DFT-LDA predicts that Cs6KNaS4 (I-42m) has a volume of 37.6 Å³ per atom.